First-principles data

HgZnTe2 in R3m | PET-OMAD-S (machine-learned potential) | volume: 31.2 A^3/atom